rMS-RPBEl run on Mg2ZnS2Se (#36), Bi_Zn, 1 out of 8 finished: net spin moment of the cell = 1.001 μB, largest spin moment on one atom = 0.334 μB
DFT-HSE06 run on WRh3Al2 (#123), (1 1 0) slab, 12.1 Å thick finished: density of states within about 0.2 eV of the Fermi level = 0.228 states/eV per atom
DFT (LDA) run on half-Heusler ScNiSb, (1 1 0) slab, 10.7 Å thick finished: ionization energy = 3.85 eV
DFT-PBEsol run on Zr3N2 (#71) finished: density of states within about 0.4 eV of the Fermi level = 0.447 states/eV per atom
DFT-PBEsol run on Rh2Al5 (P63/mmc), Sn substituting for Al (next to 8 Al and 4 Rh), 1 in 20 finished: density of states within about 0.4 eV of the Fermi level = 0.222 states/eV per atom
DFT-HSE06 run on K2Al2Se3S (#1) finished: volume = 30.2 Å³ per atom
DFT-HSE06 run on CoNi3Cu2 (#31), (1 0 0) slab, 4.9 Å thick (remark: doubtful: it includes the strain energy of another functional's geometry) finished: surface energy = 1.74 J/m²
DFT-PBEsol run on Ba3Zn2P4 (#12) finished: lowest optical phonon at the zone centre (negative if imaginary) = 56.06 cm⁻¹
DFT-r2SCAN run on LiNbO3-type zinc metatitanate (#161), Mg_Ti, 12.5% Mg substitution finished: calculated widest gap near the Fermi level = 3.054 eV, calculated gap between filled and empty levels = 0.000 eV; vs expt.: undoped ZnTiO3 (R-3): band gap 3.1 eV
DFT-HSE06 run on rhombohedral perovskite lanthanum aluminium oxide finished: formation energy = -3.50 eV per atom; vs expt.: formation enthalpy -1801.6 kJ/mol (perovskite, 298 K)
r2SCAN+rVV10 run on AuTlS2 (#127), Co_Au, 1 out of 8 finished: substitution energy = -0.38 eV
r2SCAN+SOC run on NbAu4 (#139) finished: density of states within about 0.2 eV of the Fermi level = 0.478 states/eV per atom
PET-MAD-S 1.6 (machine-learned potential) run on YZrZn2 (Fm-3m), (110) surface, 4.8 Å film finished: surface energy = 1.13 J/m²
rVV10 run on Zr3TiTe8 (R-3m), sheet, 3 layers finished: calculated band gap = 0.00 eV
DFT-r2SCAN run on Pb3SnSe4, (110) thin film, around 12 Å thick, {100} surface in the parent cubic setting finished: calculated smallest direct gap = 1.081 eV
r2SCAN+SOC run on LaPdAuAg (#160) finished: density of states within about 0.4 eV of the Fermi level = 0.396 states/eV per atom